At the DFT-r2SCAN level, Mg3In2Al (Cmmm, No. 65) shows an unscreened plasma frequency of 8.77 eV, an rms electron group velocity at E_F of 13.2 ×10⁵ m/s, a resistivity–mean free path product (ρλ) of 8.82 ×10⁻¹⁶ Ω m², a plasma frequency along the direction where it is lowest of 8.64 eV, a largest intraband plasma frequency of 8.87 eV and a ρλ along the most favorable axis of 8.60 ×10⁻¹⁶ Ω m².
At the DFT-r2SCAN level, Ti3Ga2Al3 (Pmmm) shows an average net Bader charge per Ti atom of 0.90 e, an average net Bader charge per Ga atom of -1.31 e and an average net Bader charge per Al atom of -0.02 e.
At the DFT-r2SCAN level, TiMoSn (I4/mmm, No. 139) shows an unsigned on-site spin magnetic moment (Ti, w/ SOC) of 0.17 Bohr magnetons.
At the DFT-r2SCAN level, CePdZn (P-62m) shows a 5d orbital population per Ce atom (occupied states) of 2.4, a DOS-weighted average of E − E_F over occupied Ce 5d states of -2.26 eV, a 4f orbital population per Ce atom (occupied states) of 1.2, a DOS-weighted average of E − E_F over occupied Ce 4f states of -0.29 eV, a 4d orbital population per Pd atom (occupied states) of 9.3 and a DOS-weighted average of E − E_F over occupied Pd 4d states of -3.52 eV.
At the DFT-r2SCAN level, HfGa2 (Cmmm, No. 65) shows a N(E_F) including spin-orbit coupling of 0.28 per eV per atom.
According to DFT-r2SCAN, CoNiPd (C2/m, No. 12) has an average Bader volume of Co of 10.5 Å³, an average Bader volume of Ni of 11.2 Å³ and an average Bader volume of Pd of 15.0 Å³.
According to r²SCAN+rVV10, Na3RaAs2 (Immm, No. 71) has an energy above the hull (EAH) of 40 meV atom⁻¹, a cohesive energy per atom of 2.59 eV per atom, a density of 4.40 g/cm^3 and an E_form (SOC) of -0.730 eV per atom.
At the DFT-r2SCAN level, TbCu(SO4)(OH)3 (Pnma, No. 62) shows a density of states effective mass for electrons of 12 m0, an effective density of states for electrons at T = 300 K of 1.1e+21 cm⁻³, a CB1–CB2 separation within the CBM spin channel of 0.00 eV, a separation between E_c↑ and E_c↓ of 2.64 eV, a hole effective mass m_p* of 3.4 m0 and a DOS effective mass m*_DOS (holes) of 3.5 m0.